Q: What does ωB97M-V//ωB97X-D3(BJ) give for gaseous MnO(OH) (name: hydroxooxomanganese) (remark: spin-contaminated)?
A: The O 2p weight in the hole orbital created by vertical ionization is 88 %, the Mn 3d weight in the hole orbital created by vertical ionization is 10 % and the √⟨r²⟩ of the orbital emptied upon vertical ionization is 1.2 angstrom.

Q: What does ωB97M-V//ωB97X-D3(BJ) give for gaseous CF3COOH (name: trifluoroacetic acid)?
A: The O 2p weight in the hole orbital created by vertical ionization is 81 %, the F 2p weight in the hole orbital created by vertical ionization is 8 %, the C 2p weight in the hole orbital created by vertical ionization is 6 % and the √⟨r²⟩ of the orbital emptied upon vertical ionization is 1.4 angstrom.